Simulation summary

Calculations on MnPt3O8 (R-3m) with GAM (remark: not the ground state; doubtful: it includes the strain energy of another functional's geometry) yield an enthalpy of formation of -0.4 eV atom⁻¹.
Calculations on Sr₂Hg₃Al (P6̄m2, No. 187) with SG4 yield an enthalpy of formation of -0.4 eV atom⁻¹.
Calculations on In₇Sn₅ (Pmm2, No. 25) with r2SCAN yield an enthalpy of formation of 0.1 eV atom⁻¹.
With r2SCAN, we obtain for ordered Mg₄AuCu₂Al₀.₅Ga₀.₅ (P2/m, No. 10) (remark: doubtful: it includes the strain energy of another functional's geometry) an enthalpy of formation of -0.2 eV atom⁻¹.
Calculations on RbBeI₃ (C2/m, No. 12) with PET-OMAD-S (machine-learned potential) yield an enthalpy of formation of -1.1 eV atom⁻¹.
Calculations on ordered Ga₀.₈₇₅Al₀.₁₂₅P₀.₅As₀.₅ (R3m, No. 160) with r2SCAN yield an enthalpy of formation of -0.5 eV atom⁻¹.
With BEEF-vdW, we obtain for MgCu₂SiS₂Se₂ (Fmm2, No. 42) (remark: doubtful: it includes the strain energy of another functional's geometry) an enthalpy of formation of -0.6 eV atom⁻¹.
With LDA, we obtain for SrAg₃Al₂ (P6/mmm, No. 191) (remark: doubtful: it includes the strain energy of another functional's geometry) an enthalpy of formation of -0.3 eV atom⁻¹.